DFT results

At the MS1 level, rhombohedral Ca₄Sn₂Zn in #166 (remark: doubtful: it includes the strain energy of another functional's geometry) shows a formation enthalpy of -0.54 eV atom⁻¹.

At the r²SCAN level, orthorhombic Al₅NbTi₆ in #65 shows a V/N of 16.3 A^3/atom.

At the WC level, orthorhombic I₄K₃Rb in #65 shows a formation enthalpy of -1.63 eV atom⁻¹.

According to HSE06, monoclinic Al₂As₂In₃Sb₃ in #8 has a minimum first-shell distance around As of 2.465 Å and a distance from As to its farthest first-shell neighbor of 2.664 Å.

At the HSE06 level, AlSiSb in P3m1 (-3% biaxial strain in the (11-20) plane) shows a calculated band gap of 0.38 eV.

According to PBEsol, orthorhombic Cu₂GeHgSe₂Te₂ in #38 has a formation enthalpy of -0.13 eV atom⁻¹.

At the MACE-MPA-0 (machine-learned potential) level, monoclinic GeS₂Y₃ in #15 (remark: without LO-TO splitting) shows a highest-frequency Γ mode without LO–TO splitting of 251 cm^-1.

At the HSE06 level, MgLa2GeO6 in R-3 (-2% biaxial strain in the (0001) plane) shows a V/N of 11.3 A^3/atom.